First-principles data

crystal & system & theory & remark & core-level Hf 4f7/2 binding-energy shift (relative to the substrate's own line) [eV] & initial-state part of the Hf 4f7/2 shift (relative to the substrate's own line) [eV] & final-state (screening) part of the Hf 4f7/2 shift (relative to the substrate's own line) [eV] \\
\hline
hydroxylated m-HfO$_2$($\bar{1}$11) with terminal and bridging OH coverages of 2.3 and 2.3 nm⁻² & surface Hf atom (bonded to 7 O; 1.5 Å below the adsorbate-free surface's top heavy atom) beside the adsorbed product of the step O-H* + SiMe3(NMe2) → O-SiMe3* + HNMe2, areal coverage of 0.76 per square nanometer & r2SCAN ΔSCF on r2SCAN+rVV10 geometries & its lab check passed, but had no case like this; the product may have lower forms; less sure for a transition metal in a compound & 0.32 & 0.19 & 0.13 \\